Crystal, Symmetry, System, Functional, Remark, Directional harmonic mean hole mass ⟨1/m_h*⟩⁻¹ [m_e]
BaCuCrS3, P2_1/m, -, HSE06, doubtful, 0.919
Ta2WMoO11, R3m, "sheet, layer number N = 1", TPSS, doubtful, 1.627